DFT results

NH₃ (space group P2₁2₁2₁, orthorhombic) / r²SCAN+D4 / density 1.00 g/cm^3 / formation energy with respect to competing phases -314 meV atom⁻¹ [experiment: NH3 (solid, P213): density = 800 kg/m³, or 0.8 g/cm³ (solid cryogen)]
GeVO(PO₄) (space group P2₁/c, monoclinic) / r²SCAN+U / density 4.16 g/cm^3 / formation energy with respect to competing phases 87 meV atom⁻¹
CsZnGaF₆ (space group Imma, orthorhombic) / r²SCAN0 / ε(0) 9.8
Li₂Tl₂GeTe₄ (space group Fmm2, orthorhombic) / phonons at Γ and the response to a field (r²SCAN+rVV10) / total (electronic + ionic) dielectric constant passed to AMSET 25.8 / effective PO phonon energy ħω_PO 9 meV
TiSn₂O₄ (space group P4₂/mbc, tetragonal) / HSEsol / net magnetic moment μ 0.00 Bohr magnetons per atom
BaIn₂Sb₄ (space group Pnma, orthorhombic) / strained cells' stresses (r²SCAN) / longitudinal (P-wave) modulus fed into AMSET 61 GPa
HfNi₂ZnAl₄ (space group I4/mmm, tetragonal) / r2SCAN / net magnetic moment μ 0.00 Bohr magnetons per atom
ErFe₄Ge₂ (space group Pnnm, orthorhombic) / r2SCAN / bulk modulus B 124 GPa